Simulation summary

| Formula | Symmetry | Case | Theory | Remark | Result |
|---|---|---|---|---|---|
| Th2S3-type titanium(III) oxide | - | start: r²SCAN | G₀W₀@r²SCAN | - | smallest direct quasiparticle gap from G0W0 on top of r2SCAN 0.70 eV; E_g,dir − E_g (G0W0 on r2SCAN) 0.08 eV |
| Cd3Mg2TeS4 | I-4m2, #119 | As incorporated on the Te sublattice | r²SCAN+rVV10, against HSE06's band edges | - | acceptor transition level relative to the valence band maximum 0.88 eV; deepest defect transition level, from the nearer of the VBM and CBM 0.88 eV |
| AlCdSbTe | Pmn2_1, #31 | - | HSE06+D3 | - | theoretical smallest valence-to-conduction band separation at the same k-point 2.06 eV; theoretical electronic band gap E_g with SOC included 1.82 eV; D_calc 5.30 g/cm³; formation energy with respect to competing phases 7 meV per atom |
| Al2CuLiTe4 | I-4, #82 | - | r²SCAN+rVV10 | - | rigidity modulus 20 GPa; Young modulus 52 GPa |
| PdTe4 | Pmna, #53 | - | r²SCAN+rVV10 | - | rigidity modulus 11 GPa; Young modulus 31 GPa |
| Sr2BaO3 | Immm, #71 | (001) surface plane | r²SCAN+rVV10 | - | IE (semilocal DFT) 3.56 eV; electron affinity E_ea calculated with a semilocal XC functional 0.69 eV |
| Dy2TeS2 | Immm | - | a fit to the RPA's screening (on r²SCAN's bands) | - | screening parameter μ 1.18 Å⁻¹ |
| Pb3Sr9O2 | P-3m1, #164 | - | HSE06 | - | theoretical smallest valence-to-conduction band separation at the same k-point 0.33 eV; theoretical electronic band gap E_g with SOC included 0.00 eV |
| LuInO3 | Ibca | - | HSE06 | - | cell volume per atom 13.6 Å3/atom |
| Sn3Zr5Se | P6_3/mcm, #193 | - | r²SCAN | - | heat of formation -0.89 eV/atom |
| rock-salt MgS | Fm-3m | - | HSE06 | - | theoretical bandgap energy 3.80 eV |
| Al2La2Ge | Cmcm, #63 | temperature: 300 | Boltzmann equation in r²SCAN+rVV10 | without scattering by electrons or spins; metallic, and in good metals electrons carry most of the heat; the lattice part leaves out scattering by electrons, so may be too high | orientation-averaged phonon thermal conductivity at 300 K from r²SCAN Boltzmann transport calculations 4.66 W/mK; smallest principal value of the lattice thermal conductivity tensor at 300 K from the Boltzmann transport equation with r²SCAN 3.20 W/mK; κ_L,max/κ_L,min at 300 K (r2SCAN, BTE) 1.85 |